First-principles data

rock-salt NSc (Fm-3m), (110) facet, 4.7 Å thick film
functional: PBEsol
vacuum work function: 3.36 eV

ZrTiN2 (R-3m), (11-20) surface, 7.7 Å film
functional: LDA
vacuum work function: 3.12 eV

alpha-MoSi2 (I4/mmm), (001) facet, 11.7 Å thick film
functional: LDA
vacuum work function: 4.60 eV
observed: MoSi2 (I4/mmm): work function = 4.73 eV

B2CoFe (Pmc21), (010) facet, 7.8 Å thick film
functional: PBEsol
vacuum work function: 4.77 eV

Ga3Nb (I4/mmm), (100) facet, 3.8 Å thick film
functional: WC
vacuum work function: 3.83 eV

CoReSi2 (P21), (001) facet, 14.0 Å thick film
functional: PBE
vacuum work function: 4.37 eV

Cu, (110) facet, 14.2 Å thick film
functional: PBE+D3
vacuum work function: 4.34 eV
observed: work function = 4.56 eV (single crystal, (110) face, recommended from several methods)

Ba3Zn2As4 (C2/m), (010) surface, 6.8 Å film
functional: PBE
remark: doubtful
vacuum work function: 3.09 eV

C3Nb2Ta (Immm), (010) facet, 4.5 Å thick film
functional: PBE
vacuum work function: 3.32 eV

BiMn (P63/mmc), (11-20) facet, 6.5 Å thick film
functional: PBE
vacuum work function: 4.12 eV

TiTaRu2 (P4/mmm), (110) surface, 6.5 Å film
functional: r²SCAN
vacuum work function: 4.63 eV

dhcp Al, (0001) facet, 11.7 Å thick film
functional: PBE
vacuum work function: 4.12 eV
observed: Al (Fm-3m): work function = 4.24 eV (298 K, contact potential difference)

HfSeTe, Cl substituting for Te in a sheet, 25% Cl
functional: PBE
remark: doubtful
vacuum work function: 4.43 eV

CoNiSi4 (R-3m), (11-20) facet, 3.8 Å thick film
functional: PBE
vacuum work function: 4.64 eV

hexagonal MoP, (11-20) facet, 8.0 Å thick film
functional: revPBE
vacuum work function: 4.50 eV

Al2InN4Sc (R-3m), (11-20) facet, 4.6 Å thick film
functional: LAK
vacuum work function: 4.60 eV

Cu2SeBr (R3m), (11-20) surface, 7.7 Å film
functional: rSCAN
vacuum work function: 5.53 eV

NiCuAl2 (P4/mmm), (110) surface, 8.2 Å film
functional: PBEsol
vacuum work function: 4.68 eV

ordered NiGe0.5Si0.5 (Pmn21), (010) facet, 10.5 Å thick film
functional: PBE
vacuum work function: 4.38 eV

Ga2Y (P6/mmm), (11-20) facet, 12.7 Å thick film
functional: optB88-vdW
vacuum work function: 4.21 eV

ordered Hf0.5Ti0.5N (P-6m2), (11-20) facet, 7.6 Å thick film
functional: PBEsol
vacuum work function: 3.92 eV

MgCd (Pmma), (110) surface, 6.9 Å film
functional: PBEsol
vacuum work function: 3.92 eV

Ta3CN2 (Amm2), (010) surface, 13.7 Å film
functional: PBEsol
vacuum work function: 4.45 eV

Hf4N3 (R3m), (11-20) surface, 6.4 Å film
functional: PBE
vacuum work function: 3.56 eV